Calculated properties

[DFT-r2SCAN] near-interface Zr_Al in an a-ZrO2/a-Al2O3 stack, 0.8 Å into the amorphous Al2O3 from interface 1, at a site bonded to 5 O, Fermi level at the VBM of amorphous ZrO2, against hcp Zr and fcc Al (remark: one site in one model; includes a wider rearrangement of the stack; not converged with the cell's size; not checked against measurements): formation energy (charge +1) = -2.90 eV, formation energy (charge 0) = 0.62 eV, formation energy (charge -1) = 4.20 eV
[LC-ωPBE-D3(BJ)/SMD//B3LYP-D4] wet-etch step in which aqueous HF2⁻ breaks the Al-N bond of the AlN cluster model AlCl2(H2O)-NHAl(OH)2(H2O), 3 extra explicit H2O, [etchant] = 1 M, incoming ligand coordinates to the metal first (remark: this method missed its lab check; includes the metal's uptake of water; the metal may hold too few waters; forms with a further bridge, which can be much lower, were left out): Gibbs energy of the reactant complex relative to the separated reactants (25 °C) = -15.4 kJ/mol, Gibbs energy of the first transition state relative to the separated reactants (Al-F forms, 25 °C) = 8.4 kJ/mol, Gibbs energy of the first intermediate relative to the separated reactants (with the bond whole and a new group other than water on the metal, 25 °C) = -31.2 kJ/mol, Gibbs energy of the second transition state relative to the separated reactants (Al-F forms and 2 H transfers, 25 °C) = -5.3 kJ/mol, Gibbs energy of the second intermediate relative to the separated reactants (with the bond whole and a new group other than water on the metal, 25 °C) = -55.2 kJ/mol, Gibbs energy of the third transition state relative to the separated reactants (Al-N breaks, 25 °C) = -4.1 kJ/mol
[RPBE] Zn diffusion along the coincidence-site-lattice interface between Rh(111) and Al-terminated α-Al2O3(0001), surface cell ratio 3:1, misorientation 30°, ε1 = -2.2% and ε2 = -2.2% in Al2O3 (remark: the same calculation in r2SCAN missed its lab check; an idealized interface; the cell's two interfaces act on each other across the thin layer): energy of the substitutional Zn above the most stable state of Zn there = 0.00 eV, energy of the pair of substitutional Zn and a vacancy on Rh sites above the most stable state of Zn there = 0.33 eV
[r2SCAN on HSE06 geometries] zincblende gallium(III) arsenide, vanadium substitutional on Ga, charge 0, spin 1, about Td symmetry, nucleus: As with 3 Ga at 2.45 to 2.46 Å and 1 V at 2.47 Å, 2.47 Å from the atom with the most spin, mean of 4 alike: quadrupole coupling eQVzz/h of ⁷⁵As = -76.1 MHz, net spin on the atom (in its Voronoi cell) = -0.048 electrons
[LC-ωPBE-D3(BJ)/SMD//B3LYP-D4] aqueous MoO2(OH)-OMoO2OH + HF reaction (Mo–O cleavage, MoO3 cluster model), 4 extra explicit H2O, [etchant] = 1 M, incoming ligand coordinates to the metal first (remark: this method missed its lab check; the change with temperature is unreliable; the metal has fewer neighbors than in many solids, so may react far more easily than its film; the metal may hold too few waters; ωB97M-V's barriers on metals are below measured ones; forms with a further bridge, which can be much lower, were left out): log10 of the Eyring rate per bond in s⁻¹ (80 °C, 1 mol/L of etchant) = 4.7
[r2SCAN ΔSCF on r2SCAN+rVV10 geometries] Si(100)-(2×1), with one H on each dimer atom, Ni atom (in C5H5Ni; bonded to 5 C, and to 3 Si of the surface) of the adsorbed product of the step Si-H* + NiCp2 → Si-Ni(C5H5)* + CpH, coverage 0.85 per nm² (remark: its lab check passed, but had no case like this; its calibration, in a metal, may not carry over; the product may have lower forms; less sure for a transition metal in a compound): core-level Ni 2p3/2 binding energy (from the vacuum level of the adsorbate-free surface, calibrated to one measured line) = 858.15 eV
[binary-encounter-Bethe (BEB) theory on G0W0 levels//ωB97X-D3(BJ)] gaseous SnF4(PH3), name: tetrafluoro(phosphine)tin (remark: not checked against measurements): electron energy at the peak of the ionization cross section = 96 eV
[r2SCAN+rVV10] hydroxylated bixbyite In2O3(111) with 3.4 bridging OH per nm², etch step *In + *OH + HF(g) + HF(g) → *In-F + HF(g) + H2O(g) (HF turning OH into H2O, with a second HF as the proton's relay), lateral cell size: 1.78 nm² (remark: the saddle covers only a later part of the step; the saddle may be that of another motion): In-F distance at the transition state (a bond that the reaction forms) = 2.21 Å, F-H distance at the transition state (a bond that the reaction forms) = 1.07 Å, O-H distance at the transition state (a bond that the reaction forms) = 0.97 Å, F-H distance at the transition state (a bond that the reaction breaks, shorter of two) = 1.21 Å, F-H distance at the transition state (a bond that the reaction breaks, longer of two) = 2.25 Å, O-In distance at the transition state (a bond that the reaction breaks, shorter of two) = 2.30 Å
[LC-ωPBE-D3(BJ)/SMD//B3LYP-D4] SiH2(GeH3)–OH + H3O⁺(aq) (Si–O acid hydrolysis, SiGe cluster model), 3 additional explicit water molecules, 1 M etchant, associative mechanism (remark: this method missed its lab check; probably too high, as the hydronium must stay beside the bond): Gibbs energy of the reactant complex relative to the separated reactants (25 °C) = 31.9 kJ/mol, Gibbs energy of the intermediate relative to the separated reactants (adduct, 25 °C) = 50.1 kJ/mol, Gibbs energy of the product complex relative to the separated reactants (25 °C) = 30.1 kJ/mol
[DFT-r2SCAN] titanium disilicide (space group No. 63), nitrogen trapped by the titanium vacancy, 3 Si and 1 Ti around the nitrogen atom (remark: not checked against measurements): binding energy of interstitial N to the vacancy (positive if they attract, without zero-point energy) = 1.07 eV, binding energy of interstitial N to the vacancy (positive if they attract, with zero-point energy) = 1.06 eV
[r2SCAN+rVV10] amorphous Al2O3 with no adsorbates or capping groups, etch step *AlBr2 + HBr(g) → *AlBr2-Br + H (on 1 Br) (HBr splitting its H-Br bond; once the site has reacted with 2 HBr), initial Al coordination: O at 1.70, O at 1.78, O at 1.83, Br at 2.29 Å, lateral cell area 1.11 nm² (remark: one patch of a glass that a learned potential made; the path only exchanges a proton, and ends with the molecule whole; the reference surface relaxed to a lower form; the site starts with other ligands than the equation's; charges from the smooth valence density): total Bader charge of the atoms that came from the gas (at the transition state) = -0.20 e
[DFT-r2SCAN] a-Ga-Zn-O (cation ratio Ga:Zn = 2:1), O atom (bonded to 2 Ga and 2 Zn; 3.07 Å from the defect) at interstitial H (charge -1; as H on metal; nearest metals Ga at 1.6 Å, Zn at 2.5 Å, Zn at 3.0 Å, Zn at 3.1 Å and Zn at 3.2 Å) (remark: not checked against measurements; a learned potential made the glass; usually not the lowest form at this charge; without the cell's charged background, about 0.2 eV higher per unit of positive charge; with the core hole its sign may differ): initial-state O 1s binding-energy shift (relative to its element's mean in the defect-free film) = 0.14 eV, initial-state O 1s binding-energy shift (relative to the same atom without the defect) = 0.19 eV
[DD-PBE0 on HSE06 geometries] wurtzite gallium(III) nitride (space group No. 186), Fe–As complex (Fe_{Ga}–As_{N}), charge +1, spin 2, about C3v symmetry, nucleus: As with 1 Fe at 2.30 Å and 3 Ga at 2.32 Å, part of the defect, 2.3 Å from the atom with the most spin (remark: may be spin-contaminated): quadrupole coupling eQVzz/h of ⁷⁵As = 251 MHz, net spin on the atom (in its Voronoi cell) = -0.178 electrons
[LC-ωPBE-D3(BJ)/SMD//B3LYP-D4 with no outer waters] aqueous conversion of [Cd(C3H2O4)2(H2O)3]²⁻ (octahedral, singlet, ligand bound by 3 carboxyl O) to [Cd(C3H2O4)2(H2O)2]²⁻ (trigonal bipyramidal, singlet, ligand bound by 3 carboxyl O), balanced by liquid water; ligand, in any protonation state: malonate (remark: not checked against measurements): standard Gibbs energy change at 25 °C = -2.2 kJ/mol
[r2SCAN with HSE06 band edges + a polaron self-interaction correction] silicon carbodiimide nitride (space group No. 41), B substitutional on Si (B_{Si}) (remark: this method missed its lab check on levels): relaxation energy (electron capture at charge 0) = 1.45 eV, mean phonon energy (electron capture at charge 0) = 78 meV, classical barrier to nonradiative capture (electron capture at charge 0) = 1.00 eV, emission width at 300 K (electron capture at charge 0) = 0.83 eV
[detailed balance with unit sticking on optB88-vdW//rev-vdW-DF2] AlCl2I surface species on a NiAl(100) slab with aluminum termination (remark: the same calculation in rev-vdW-DF2 missed its lab check on binding energies; some starts fell apart, so it may be short-lived): log10 of the desorption rate constant in s⁻¹ (200 °C) = -13.8, log10 of the desorption rate constant in s⁻¹ (300 °C) = -8.4, log10 of the desorption rate constant in s⁻¹ (400 °C) = -4.7